With HISS + transition-state theory with a kT/h prefactor, we obtain for a near-interface O vacancy in the Al-doped HfO₂/SiO₂/Si(001) gate stack (0.8 Å into the amorphous SiO2 from interface 2, the first interface of SiO2 with HfO2, total charge 0, reaction: Si-Si + a free H atom → Si• + H-Si, or a bridge of H) (remark: one path at one site in one model; may include a change elsewhere in the stack; not checked against measurements) a log10 k_−1 (k_−1 in s⁻¹, reverse step, ZPE-corrected) at 125 °C of 3.1 and a log10 k_−1 (k_−1 in s⁻¹, reverse step, ZPE-corrected) at 400 °C of 7.4.

Calculations on a Ge dangling bond with three Ge back-bonds in the near-interface region of Ge(001) covered by GeO₂ (0.9 Å into the Ge from interface 1, total charge 0, reaction: Ge• + H2O → Ge-OH + H) with r2SCAN+rVV10 + transition-state theory with a kT/h prefactor (remark: one path at one site in one model; the bonds that change differ from those named; the released atom ends up bonded, not free; may include a change elsewhere in the stack; not checked against measurements) yield a log10 k_−1 (k_−1 in s⁻¹, reverse step, ZPE-corrected) at 125 °C of 9.4 and a log10 k_−1 (k_−1 in s⁻¹, reverse step, ZPE-corrected) at 400 °C of 11.1.

With HISS + transition-state theory with a kT/h prefactor, we obtain for an N vacancy near the interface of SiO2 on the polar faces of Al0.25Ga0.75N (3.9 Å into the Al0.25Ga0.75N from interface 1, the metal face, (0001), of Al0.25Ga0.75N against SiO2, total charge +2, reaction: H in the N vacancy → the vacancy + H on a nearby anion) (remark: one path at one site in one model; the products have a lower arrangement; not checked against measurements) a log10 k_−1 (k_−1 in s⁻¹, reverse step, ZPE-corrected) at 125 °C of 0.8 and a log10 k_−1 (k_−1 in s⁻¹, reverse step, ZPE-corrected) at 400 °C of 6.0.

Calculations on a Si dangling bond bonded to two O atoms and one Si atom near the interface between SiO₂ and Si(111) (1.4 Å into the amorphous SiO2 from interface 1, total charge 0, reaction: Si• + HCl → Si-Cl + H) with RPBE + transition-state theory with a kT/h prefactor (remark: one path at one site in one model; the released atom ends up bonded, not free; more than one step, with one saddle converged; not checked against measurements) yield a log10 k_−1 (k_−1 in s⁻¹, reverse step, ZPE-corrected) at 125 °C of -2.0 and a log10 k_−1 (k_−1 in s⁻¹, reverse step, ZPE-corrected) at 400 °C of 4.3.

Calculations on oxygen vacancy near the a-HfO₂/a-SiO₂ interface (model 2) (1.2 Å into the amorphous SiO2 from interface 1, total charge 0, reaction: Si-Si + H2 → Si-H + H-Si) with HISS + transition-state theory with a kT/h prefactor (remark: one path at one site in one model; an end point may not be fully relaxed; may include a change elsewhere in the stack; the path dips below its end; the products have a lower arrangement; not checked against measurements) yield a log10 k_−1 (k_−1 in s⁻¹, reverse step, ZPE-corrected) at 125 °C of -13.8 and a log10 k_−1 (k_−1 in s⁻¹, reverse step, ZPE-corrected) at 400 °C of -2.6.

With HSE06 + transition-state theory with a kT/h prefactor, we obtain for an As dangling bond (back-bonds to one As, one Ga and one In) near Al₂O₃ on In₀.₅Ga₀.₅As(001) with an As-terminated surface (1.4 Å into the In0.5Ga0.5As from interface 2, the lower As-terminated (001) face of In0.5Ga0.5As against Al2O3, total charge 0, reaction: As-H + H′2 → As-H′ + HH′) (remark: one path at one site in one model; an end point may not be fully relaxed; more than one step, with one saddle converged; not checked against measurements) a log10 k_−1 (k_−1 in s⁻¹, reverse step, ZPE-corrected) at 125 °C of 3.0 and a log10 k_−1 (k_−1 in s⁻¹, reverse step, ZPE-corrected) at 400 °C of 7.3.

With HISS + transition-state theory with a kT/h prefactor, we obtain for a Si dangling bond (backed by two Si and one Ge, a model of the Pb1 centre) near the interface of SiO2 on Si0.5Ge0.5(001) strained to Si (1.0 Å into the Si0.5Ge0.5 from interface 1, total charge -1, reaction: Si-H → bare Si + H in a nearby bond) (remark: one path at one site in one model; the bonds that change differ from those named; the same calculation in HSE06 missed its lab check) a log10 k_−1 (k_−1 in s⁻¹, reverse step, ZPE-corrected) at 125 °C of 9.4 and a log10 k_−1 (k_−1 in s⁻¹, reverse step, ZPE-corrected) at 400 °C of 11.1.

With HISS + transition-state theory with a kT/h prefactor, we obtain for a near-interface Si dangling bond with one Ge and two Si back-bonds under HfO₂/SiO₂ on Si-strained Si₀.₅Ge₀.₅(001) (0.5 Å into the Si0.5Ge0.5 from interface 1, the upper (001) face of Si0.5Ge0.5 against SiO2, total charge +1, reaction: Si-H → bare Si + H in a nearby bond) (remark: one path at one site in one model; the products have a lower arrangement; a carrier stays in the bands, so the reacting atoms have another charge; the same calculation in HSE06 missed its lab check) a log10 k_−1 (k_−1 in s⁻¹, reverse step, ZPE-corrected) at 125 °C of 4.5 and a log10 k_−1 (k_−1 in s⁻¹, reverse step, ZPE-corrected) at 400 °C of 8.1.